DFT results

Compound; Space group; System; Theory; Remark; Result
MgZn4Se2Te3; No. 160; under uniaxial strain of -1% in the [1-100] direction; SevenNet-l3i5 (machine-learned potential); -; cell volume per atom 28.0 Å3/atom
Sc3GaN4; No. 65; -; r2SCAN; -; "G_VRH 139.2 GPa; polycrystalline Young's modulus (Hill) 343.1 GPa; Poisson's ratio νH in the Hill approximation 0.232; longitudinal acoustic velocity (polycrystalline average) 9.011 km/s; transverse wave speed cT in a polycrystalline solid 5.324 km/s"
BaSrAg2Te2F2; P4mm; -; HSE06; -; calculated electronic band gap 2.31 eV
Pt2Cu3; No. 166; -; HSE06; -; mean density of states in a window of roughly ±0.2 eV centred on EF 0.277 states/eV per atom
Cs4Bi3SbN4; No. 8; -; HSE06; doubtful: it relaxed to a cell whose proportions differ from the given one's by over 8%; enthalpy of formation -0.22 eV atom⁻¹
Mg7ZnSn4; P-43m; -; SevenNet-0 (machine-learned potential); -; "longitudinal acoustic velocity (polycrystalline average) 3.682 km/s; transverse wave speed cT in a polycrystalline solid 1.800 km/s; Debye temperature from elastic wave velocities 203.4 K"
Al3GaC2O2; No. 42; +1.6% axial strain along [010] at fixed cross-section; PBEsol; doubtful; static dielectric constant 13.4
Ta3Mg; No. 123; -; PBEsol; -; Debye temperature from elastic wave velocities 286.7 K